We ran r2SCAN+rVV10 on Rb4RhTeCl12 in P4/mmm, tetragonal and found that its site-resolved magnetic moment (Rh) is 0.43 μB.
We ran r²SCAN on Ca2Cu5Si3 in Ibam and found that its 400–700 nm absorption cross section per volume of a sphere in water in the small-particle limit is 29 μm²/μm³ and its 700–1350 nm absorption cross section per volume of a sphere in water in the small-particle limit is 4.5 μm²/μm³.
When La3Au2Zn2Ge4 in Immm is calculated with r²SCAN, the plasma energy ħω_p is 2.76 eV, the rms Fermi velocity ⟨v_F²⟩^(1/2) is 4.12 ×10⁵ m/s, the ρλ is 31.1 ×10⁻¹⁶ Ω m², the minimum plasma frequency is 1.80 eV, the largest intraband plasma frequency is 3.25 eV and the ρλ along the most favorable axis is 20.8 ×10⁻¹⁶ Ω m².
When K2NaTcO4 in I-4 is calculated with r²SCAN, the magnitude of the Tc quadrupole coupling constant is 12.1 MHz, the Tc NQR frequency ν_NQR (highest line) is 2.02 MHz, the electric field gradient Vzz at O is 6.32 ×10²¹ V/m², the O-site field-gradient asymmetry parameter is 0.59, the magnitude of the O quadrupole coupling constant is 3.91 MHz and the O NQR frequency ν_NQR (highest line) is 1.11 MHz.
When Ag3AsSe4 in P-43m, cubic is calculated with r2SCAN+rVV10, the Ag 4d PDOS at EF (states/eV/Ag atom) is 0.19, the As 4s PDOS at EF (states/eV/As atom) is 0.057, the As 4p PDOS at EF (states/eV/As atom) is 0.022 and the Se 4p PDOS at EF (states/eV/Se atom) is 0.45.
We ran r²SCAN on NaEuGa4 in P-6m2, hexagonal and found that its cell volume per atom is 21 Å³/atom.
We ran r²SCAN on TaFeRhZn in F-43m, cubic and found that its bulk modulus is 122 GPa.
When Ba2MgAu4Si3 in P-4m2, tetragonal is calculated with r²SCAN, the plasma energy ħω_p is 4.38 eV, the rms Fermi velocity ⟨v_F²⟩^(1/2) is 6.77 ×10⁵ m/s, the ρλ is 18.4 ×10⁻¹⁶ Ω m², the minimum plasma frequency is 3.88 eV, the largest intraband plasma frequency is 4.61 eV and the ρλ along the most favorable axis is 16.4 ×10⁻¹⁶ Ω m².
When Cs2MgF4 in I4/mmm, tetragonal is calculated with r²SCAN, the average Bader charge of Cs is 0.90 e, the average Bader charge of Mg is 1.79 e and the average Bader charge of F is -0.90 e.
When EuAuGe in Imm2, orthorhombic is calculated with r²SCAN, the interband ε2 averaged over 800–2500 nm is 23.
We ran r2SCAN+rVV10 on Rb2PbSn2S4 in C2/m and found that its formation enthalpy is -0.9 eV atom⁻¹.
We ran r²SCAN on Ta4CoSi in P4/mcc, tetragonal and found that its ε2^inter(0.5 eV) is 63, its ε2^inter(0.75 eV) is 38, its ε2^inter(1 eV) is 42, its ε2^inter(1.25 eV) is 36, its ε2^inter(1.5 eV) is 27 and its ε2^inter(2 eV) is 25.